DFT results

compound, space group, method, electronic density of states near the Fermi level (within about 0.4 eV) [states/eV per atom]
monoclinic HfN2SiZr3, #5, DFT (LDA), 0.538
hexagonal Al2PZr6, #189, DFT-r2SCAN, 0.918